Calculated properties

HfTaNbMo3 (Cmm2) was studied in PBEsol (remark: without LO-TO splitting), where its highest optical phonon frequency at Γ equals 227 cm⁻¹.